According to hybrid DFT (HSE06), Tl$_4$YCl$_7$ (C2/m, no. 12) has a calculated minimum vertical gap between the valence and conduction bands of 4.10 eV, a calculated band gap with SOC of 3.69 eV and a calculated direct band gap with SOC of 3.91 eV.
According to DFT (r2SCAN), Sc$_4$NiRh$_2$Pd (R-3m, no. 166) has an average imaginary part of the interband relative permittivity (800–2500 nm) of 22.
According to DFT (r2SCAN), RbTb(SeO$_4$)$_2$ (P-3, no. 147) has a per-atom electron population of the occupied Rb(4p) states of 6.0, a Rb 4p-band center vs. VBM (occupied states) of -7.78 eV, a per-atom electron population of the occupied Tb(5d) states of 1.2, a Tb 5d-band center vs. VBM (occupied states) of -3.12 eV, a per-atom electron population of the occupied Se(4p) states of 1.4 and a Se 4p-band center vs. VBM (occupied states) of -5.03 eV.
According to r2SCAN+U, Cr$_4$OF$_{11}$ (P1, no. 1) has an O-site V$_{zz}$ of -10.9 ×10²¹ V/m², an EFG asymmetry parameter η at the O site of 0.98, a modulus of the oxygen nuclear quadrupole coupling e²Qq/h of 6.73 MHz and a highest pure quadrupole resonance frequency of oxygen of 1.79 MHz.